Simulation summary

Mn$_3$Ba$_4$O$_{10}$ (Cmce) by r2SCAN+U -> heat of formation -2.61 eV/atom
KNd(SO$_4$)$_2$·H$_2$O (P2$_1$/c), K-site vacancy (V$_\text{K}$), in the growth environment that most promotes this defect by r2SCAN with HSE06 band edges (remark: further charges may be stable) -> defect formation energy E^f for a mid-gap Fermi level -0.18 eV
LaSbO$_4$ (P2$_1$/c), O self-interstitial (O$_\text{i}$) by r2SCAN with HSE06 band edges -> N$_{unpaired}$ (q = +2) 0.00, N$_{unpaired}$ (q = +1) 1, N$_{unpaired}$ (q = 0) 0.00, N$_{unpaired}$ (q = -2) 0.00
ordered GeTe$_{0.8}$S$_{0.2}$ (Imm2) by r2SCAN+rVV10 -> minimum Ge–S interatomic distance 2.54 Å, minimum Ge–Te interatomic distance 2.77 Å
Cd$_2$MgO$_3$(310) surface (Cmc2$_1$), O-terminated, with MgCd$_2$O$_2$ beneath, from the bulk band edges by r²SCAN -> conduction band minimum below the vacuum level 4.70 eV
BiSe$_2$ (C2/m), Sb dopant on a Se site (Sb$_\text{Se}$), 4i Wyckoff site with reduced coordinates (0.39, 0, 0.93) by r2SCAN+rVV10 with HSE06 band edges (remark: further charges may be stable) -> (+3/-1) defect level above the top of the valence band 0.50 eV, (+3/-1) defect level below the bottom of the conduction band 0.53 eV
beta-Si$_3$N$_4$ (P6$_3$/m), Al dopant on a Si site complexed with an Al dopant on a Si site (Al$_\text{Si}$–Al$_\text{Si}$) by r²SCAN -> (-1/-2) defect level above the top of the valence band 1.08 eV
yavapaiite-type BaHfP$_2$O$_8$, N dopant on an O site (N$_\text{O}$), 8j site at (0.03, 0.26, 0.31) by HSE06 -> (+1/0) defect level above the top of the valence band 1.34 eV, donor ionization energy (+1/0) 5.48 eV, acceptor ionization energy (0/-1) 2.49 eV, (0/-1) defect level below the bottom of the conduction band 4.33 eV
ordered Mg$_{0.5}$Hg$_{0.25}$Zn$_{0.25}$Se(001) surface (I$\bar{4}$2m), terminated by a half layer of HgZn, with 2 Se beneath, from the bulk band edges by r2SCAN+rVV10 -> E$_{vac}$ − E$_{VBM}$ 6.26 eV
α-quartz SiO2 (P3221), interstitial H next to interstitial O by PBE0 -> binding energy of the complex for (H$_\text{i}$–O$_\text{i}$)[+1] from H$_\text{i}$[+1] + O$_\text{i}$[0] (> 0 is attractive) 0.42 eV, binding energy of the complex for (H$_\text{i}$–O$_\text{i}$)[0] from H$_\text{i}$[+1] + O$_\text{i}$[-1] (> 0 is attractive) 2.27 eV, binding energy of the complex for (H$_\text{i}$–O$_\text{i}$)[-1] from H$_\text{i}$[+1] + O$_\text{i}$[-2] (> 0 is attractive) 4.06 eV
Pt2Mo-type Ni$_2$V(011) surface, Ni-terminated, with V beneath by r²SCAN -> isotropic surface stress f (tensile positive) 3.6 N/m
MgBaO$_2$ (Cmcm), H interstitial (H$_\text{i}$), in the growth environment that most promotes this defect by r2SCAN with HSE06 band edges -> formation energy E$_f$ of the defect with charge +1 for a Fermi level at the top of the valence band -1.58 eV, formation energy E$_f$ of the defect with charge 0 for a Fermi level at the top of the valence band 2.82 eV, formation energy E$_f$ of the defect with charge -1 for a Fermi level at the top of the valence band 5.47 eV
AsBr3Ca3 (Pm-3m), (310) surface plane, Br (out of CaAsBr) termination above a half layer of Ca2Br2, Br (out of CaAsBr) and Ca2Br2, from the bulk band edges by HSE06 -> E$_{vac}$ − E$_{VBM}$ 5.10 eV
MnZr$_5$Sb$_3$ (P$\bar{6}$2m), neutral Zr-site vacancy (V$_\text{Zr}$), 3g (0.71, 0, 0.5), zirconium-rich growth by r²SCAN -> defect formation enthalpy ΔH$_f$ 1.05 eV
W$_2$CrTe$_2$Se$_4$(100) surface (Pc), Te-terminated, with Cr beneath and, on the other side, Se-terminated, with W, Se and Se beneath by r2SCAN+rVV10 -> surface energy averaged over both terminations 0.19 J/m^2, cleavage energy E$_{cl}$ 23.4 meV/Å^2, isotropic part of the mean tensile surface stress 0.0 N/m
zinc-blende GaN (F-43m), Ga vacancy, in the growth that favours it most by r2SCAN with HSE06 band edges -> formation energy E$_f$ of the defect with charge +3 for a Fermi level at the top of the valence band 5.57 eV, formation energy E$_f$ of the defect with charge +2 for a Fermi level at the top of the valence band 6.38 eV, formation energy E$_f$ of the defect with charge 0 for a Fermi level at the top of the valence band 6.99 eV, formation energy E$_f$ of the defect with charge -1 for a Fermi level at the top of the valence band 8.46 eV, formation energy E$_f$ of the defect with charge -2 for a Fermi level at the top of the valence band 10.58 eV, formation energy E$_f$ of the defect with charge -3 for a Fermi level at the top of the valence band 13.35 eV